First-principles data

## melt-quenched amorphous InGaZnO4 (quench rate 3 K/ps), Zn atom (bonded to 4 O at 1.89 to 2.09 Å), non-defective cell, melt-quench realization 2
r²SCAN results
remark: such values missed their lab check; a learned potential made the glass
C_Q(⁶⁷Zn): 21.4 MHz
EFG asymmetry parameter η: 0.73